Calculated properties

a-Al2O3 surface, no adsorbates, reaction Al* + 3 HCl(g) + CO(g) → Al vacancy holding 3 H + AlCl3(CO)(g) at a top Al atom (originally bonded to 3 O), 1.11 nm² cell; HSE06-D3(BJ)//r2SCAN+rVV10 (remark: not checked against measurements; one patch of a glass that a learned potential made); overall reaction energy per atom removed: -2.60 eV
HfF4(100), reaction Hf* + 4 F* + 2 Si(CH3)3(OCH3)(g) → Hf vacancy + HfF2(OCH3)2(g) + 2 SiF(CH3)3(g) at a top Hf atom (originally bonded to 6 F), 1.52 nm² cell; HSE06-D3(BJ)//r2SCAN+rVV10 (remark: r2SCAN+rVV10 missed its lab check on which materials etch); overall reaction energy per atom removed: 2.92 eV
α-AlF3(01-12) decorated with a single added AlF3 unit, reaction Al* + 3 F* + HCOOH(g) → AlF2(HCOO)(g) + HF(g) at the added Al atom (originally bonded to 5 F), 1.92 nm² cell; RPBE//r2SCAN+rVV10 (remark: r2SCAN+rVV10 missed its lab check on which materials etch); overall reaction energy per atom removed: 1.64 eV